DFT results

GGA-PBEsol predicts that ZrVS$_4$ (zirconium vanadium sulfide) in Pc, monoclinic (remark: without LO-TO splitting) has a highest optical phonon frequency at Γ of 404 cm-1.
GGA-PBEsol predicts that ordered Rb$_{0.5}$K$_{2.5}$P in P3m1, trigonal (remark: without LO-TO splitting) has a highest optical phonon frequency at Γ of 168 cm-1.